gas-phase reaction MoOBr → MoBr + O | r²SCAN-D4//PBE0-D3(BJ) (remark: not checked against measurements) | reaction enthalpy at 298 K: 607.0 kJ/mol
Ni2Si (Pnma), F(i) migration | r2SCAN meta-GGA (remark: not checked against measurements) | migration barrier for diffusion along [010] (without zero-point energy): 0.35 eV | migration barrier for diffusion along [010] (with zero-point energy): 0.35 eV